cubic lanthanum sesquioxide (Ia3̄), substitutional Ag impurity at the La site (Ag_La), on the 24d site with 6 O neighbours at a mean 2.45 Å | r2SCAN (remark: the spin is unsure; this charge state isn't settled) | local magnetic moment on the Ag atom in charge state +3, within its PAW sphere 0.00 μ_B | local magnetic moment on the Ag atom in charge state -1, within its PAW sphere 0.37 μ_B